First-principles data

compound & symmetry & case & theory & formation energy E$_f$ [eV] \\
\hline
Y$_2$Pt$_8$P & Cm & neutral Y$_{Pt}$ center (site 2 of 5), pure-element reservoirs, 33-atom supercell & r²SCAN & 0.95 \\
HBiSe2O6 & Cmc21 & neutral Bi-on-Se antisite (site 2 of 2), 60-atom cell, from the pure elements & rVV10 & 0.39 \\